First-principles data

1. GeHfMg4O8 in F-43m: r2SCAN theoretical density 5.253 g/cm³, mean nearest-neighbor separation 1.918 Å, a-axis length 8.445 Å, Ge-site bond length averaged over the 4 nearest neighbours 1.803 Å
2. La2Pd2ZnHgGa4 in C222: r2SCAN theoretical density 8.487 g/cm³, mean nearest-neighbor separation 2.697 Å, a-axis length 6.283 Å, lattice parameter b 10.34 Å, unit-cell parameter c 6.240 Å, average distance between Zn and its 4 nearest neighbours 2.502 Å